| formula | space group | experimental value | theory | remark | formation energy from the elements [eV/atom] |
|---|---|---|---|---|---|
| scandium indium aluminum nitride Sc2In2AlN5 | #160 | - | DFT (PBE) | - | -0.85 |
| Li3SbNi2O6 | #15 | - | SCAN | doubtful: it includes the strain energy of another functional's geometry | -1.76 |
| magnesium zinc sulfide MgZn5S6 | #156 | - | DFT (PBEsol) | - | -0.91 |
| intermetallic PdNi6AuIn4 | #25 | - | r2SCAN meta-GGA | - | -0.06 |
| molybdenum tungsten nitride Mo2WN3 | #187 | - | PET-OMat-S (machine-learned potential) | - | -0.35 |
| Mg2SnGeO6 | #146 | - | revPBE+D3 | doubtful: it includes the strain energy of another functional's geometry | -2.10 |
| intermetallic W2NiPt | #25 | - | DFT (PBEsol) | - | -0.11 |
| hafnium molybdenum nitride HfMoN2 | #187 | - | DFT (PBE) | - | -0.84 |
| ordered Sn0.125Si0.875 | #8 | - | PET-OMat-S (machine-learned potential) | - | 0.09 |
| lead copper sulfide PbCu2S2 | #139 | - | AM05 | - | -0.22 |
| lead silicide PbSi3 | #42 | - | r2SCAN meta-GGA | doubtful: it includes the strain energy of another functional's geometry | 0.34 |
| scandium ruthenium iron oxide Sc2RuFeO6 | #146 | - | DFT (PBEsol) | doubtful: it includes the strain energy of another functional's geometry | -2.30 |
| tantalum vanadium sulfide TaVS5 | #107 | - | DFT (PBEsol) | - | -0.43 |
| cobalt nickel silicide CoNiSi4 | #123 | - | DFT (PBEsol) | - | -0.55 |
| niobium tantalum vanadium silicide NbTaV2Si4 | #25 | - | r2SCAN meta-GGA | doubtful: it includes the strain energy of another functional's geometry | -0.28 |
| TiO | P63/mmc | TiO (phase not stated): formation enthalpy -518 kJ/mol (298 K) | DFT (PBEsol) | - | -2.59 |
| molybdenum rhenium sulfide Mo3ReS8 | #25 | - | DFT-LDA | doubtful: it includes the strain energy of another functional's geometry | -0.94 |
| intermetallic CoFe | #11 | - | r2SCAN meta-GGA | doubtful: it includes the strain energy of another functional's geometry | -0.12 |
| scandium yttrium nitride ScYN2 | #123 | - | DFT (PBE) | - | -1.74 |
| GeC2O6 | #21 | - | r2SCAN meta-GGA | - | -0.98 |
| manganese selenide Mn3Se2 | #99 | - | DFT (PBEsol) | - | -0.15 |
| Sr2HfTiO6 | I4/m | - | r2SCAN meta-GGA | doubtful: it includes the strain energy of another functional's geometry | -3.61 |
| ordered ReS0.5Se1.5 | #156 | - | rVV10 | doubtful: it includes the strain energy of another functional's geometry | -0.07 |
| intermetallic RuCoNi | #156 | - | DFT (PBE) | - | 0.16 |